## Sr₁₆Cu₈O₁₆(BO₃)(CO₃)₇ in P1
r2SCAN results
nearest neighbours (C–O): 1.28 Å
nearest neighbours (B–O): 1.37 Å
nearest neighbours (Cu–O): 1.91 Å
nearest neighbours (Sr–O): 2.41 Å

## YSc₂P₃ in P3̄m1
r2SCAN results
nearest neighbours (Sc–P): 2.68 Å
nearest neighbours (Y–P): 2.80 Å

## SrAgGa₃ in I4mm
r2SCAN results
nearest neighbours (Ag–Ga): 2.61 Å
nearest neighbours (Ga–Ga): 2.65 Å
nearest neighbours (Sr–Ga): 3.33 Å

## Sr₂Pd₆CuSi in C2/m
r2SCAN results
nearest neighbours (Pd–Si): 2.35 Å
nearest neighbours (Pd–Cu): 2.54 Å
nearest neighbours (Sr–Pd): 3.12 Å

## Tl₂AuCl₄ in P4/mmm
r²SCAN+rVV10 results
nearest neighbours (Au–Cl): 2.43 Å
nearest neighbours (Tl–Cl): 3.26 Å

## Hf₄NiIr in I422
r2SCAN results
nearest neighbours (Ni–Ir): 2.73 Å
nearest neighbours (Hf–Ni): 2.75 Å

## SrCu₂Sb₂ in C2/m
r2SCAN results
nearest neighbours (Cu–Cu): 2.50 Å
nearest neighbours (Cu–Sb): 2.64 Å
nearest neighbours (Sr–Sb): 3.34 Å

## K2ZnSi in Cmcm
r2SCAN results
nearest neighbours (Zn–Si): 2.35 Å
nearest neighbours (K–K): 3.50 Å